Q: What does r2SCAN+SOC give for ordered Zr0.75Ti0.25Sb (space group P-3m1, #164)?
A: The average DOS within approximately ±0.4 eV of the Fermi level is 0.561 states/eV per atom.